Crystal & Space group & System & Theory & Remark & Effective mass of electrons [mₑ] & experiment \\
\hline
La4Hf3O12 & R-3 & - & DFT-PBEsol & - & 1.45 & - \\
TiO2 & P3221 & - & DFT-PBEsol & - & 1.15 & TiO2 (anatase, I41/amd): electron mass = 1 m_e (approximate) \\
monoclinic ZrS$_{2}$ & P2$_{1}$/c, #14 & under biaxial strain of -1.2% in the (001) plane & DFT-PBEsol & - & 0.50 & - \\
tetragonal CaAl$_{2}$HfO$_{6}$ & P4/mmm, #123 & - & DFT (LDA) & - & 0.53 & - \\
BaLi2S2 & P-3m1 & - & DFT-PBE & - & 0.66 & - \\
YGa2BN4 & Pm & - & DFT-PBE & - & 0.23 & - \\
monoclinic Rb$_{2}$GeSe$_{3}$ & C2/m, #12 & uniaxial strain ε = -1.6% along [001] & DFT (LDA) & - & 0.91 & - \\
rhombohedral ordered In$_{0.2}$Al$_{0.8}$N & R3m, #160 & in the InGa$_{4}$N$_{5}$ lattice & DFT-PBE & - & 0.22 & - \\
rhombohedral CdPtH$_{6}$ & R-3, #148 & - & DFT-PBEsol & - & 0.36 & - \\
trigonal ordered WS$_{0.75}$Se$_{1.25}$ & P3m1, #156 & - & GFN1-xTB (tight binding) & - & 0.75 & - \\
orthorhombic Pb$_{3}$HfTi$_{2}$O$_{9}$ & Cmmm, #65 & - & r²SCAN+rVV10 & doubtful & 0.78 & - \\
tetragonal Tl$_{2}$PbSnI$_{6}$ & P4/mmm, #123 & - & r²SCAN+rVV10 & - & 0.11 & - \\
AlBN2 & Pmc21 & +2% uniaxial strain along [100] & DFT-PBEsol & - & 0.68 & - \\
tetragonal ordered Cd$_{0.5}$Zn$_{0.5}$Cl$_{2}$ & I-4, #82 & under biaxial strain of -0.5% in the (100) plane & DFT-PBEsol & - & 0.45 & - \\
trigonal HfSiC$_{2}$ & P3m1, #156 & - & DFT-PBEsol & - & 0.34 & - \\
orthorhombic ScTaO$_{4}$ & Cmmm, #65 & - & WC & doubtful & 0.86 & - \\